Simulation summary

the third saddle point along the aqueous F⁻-mediated Si-N bond breaking of SiF3-N(SiH3)2 (cluster model for silicon nitride) (2 further explicit waters, etchant at 1 mol/L, associative path; at this point: 2 H transfers) was studied in ωB97M-V/SMD//B3LYP-D4, where its Si-N Wiberg bond order (bond to the leaving group) equals 0.47, its intrinsic atomic orbital charge on the central Si equals 1.94 e and its intrinsic atomic orbital charge on the leaving N equals -1.24 e.
the clean Rh(111) surface after uptake of 16.1 F atoms/nm² (0.75 nm^2 surface supercell) was studied in r²SCAN+rVV10 (remark: a rebuilt layer, which a real surface needn't reach; r2SCAN+rVV10's magnetism here may be an artefact; this method missed its lab check on level shifts), where its work function equals 7.52 eV and its change in work function from the unmodified surface equals 2.28 eV.
Zr on Y's site next to interstitial O in cubic Y2O3 in Ia-3 (charge -1, C1 symmetry, local vibrational mode: the 2nd highest of 3) was studied in HSE06 at r²SCAN's lattice (remark: its lab check passed, but had no case like this; may lie within the host's longitudinal optical band), where its harmonic wavenumber equals 635 cm-1.
Within r²SCAN+rVV10 on rev-vdW-DF2 geometries, an ordered monolayer of the carboxylic acid C7HF5O2 (R-COOH → RCOO* + ½ H2, R = pentafluorophenyl) on bare Ta(110) surface (2-molecule cell, 3.72 molecules/nm²) (remark: this kind of calculation missed its lab check; such changes were mostly too negative; a carboxylate has bent over, and binds through its carbon too) is found to have a change in work function on coating of -0.09 eV.
Within r²SCAN+rVV10, the reaction Si-O + H2 → Si-H + H-O of one molecule with one Si-O bond in amorphous Al2SiO5 (at one 1.62 Å bond picked as typical, with the attacked Si bonded to 5 O, and the leaving O to 1 Si and 2 Al at angles of 93° and 132° to the bond, in the product) (remark: a learned potential made the glass; other bonds change too; the attacked bond doesn't fully break) is found to have a distance from the attacked Si to the leaving O of 1.75 Å, a distance from the attacked Si to the molecule's attacking H of 1.55 Å, a distance from the molecule's attacking H to the transferred H of 3.21 Å and a distance from the leaving O to the transferred H of 0.98 Å.
The reaction Sb(CH3)3(g) → Sb(CH3)2* + CH3* (dissociative adsorption) at the two atoms of one dimer (bare Ge and bare Ge) on otherwise H-terminated Ge(001)-(2×1) (periodic surface cell, 2.56 nm²) was studied in r²SCAN+rVV10, where its Sb-Ge distance at the transition state (a bond that the reaction forms) equals 3.28 Å, its C-Ge distance at the transition state (a bond that the reaction forms) equals 2.22 Å, its Sb-C distance at the transition state (a bond that the reaction breaks) equals 2.64 Å and its lower bound on the transition state's imaginary frequency equals 168 cm-1.
Within r2SCAN, an added O atom (bonded to 2 Hf at 1.93 to 1.97 Å with an angle of 111°; 4.1 Å into the monoclinic HfO2(010) from the electrode's outer plane) at interstitial O (4.1 Å into the monoclinic HfO2(010) from the electrode's outer plane) in a stack of monoclinic HfO2(010) between TiN(001) electrodes (remark: one small model of the interface; the stack has a lower, rebuilt form; includes a wider rearrangement of the stack; atoms move off their sites) is found to have a Bader charge of O (ground state) of -1.23 e and a gain of electrons on the atom with a core hole (in the bands within about 1 eV of the Fermi level) of 0.00.
an extra W atom in hydrogenated amorphous silicon nitride (SiN:H) with 20% H (mean over cells' lowest sites) was studied in DD-PBE0 on r²SCAN geometries (remark: not checked against measurements; the glass is a bond-switching model; the guest binds to a flaw of the glass in some cells), where its transition level above valence band (+4/+2) equals 1.17 eV.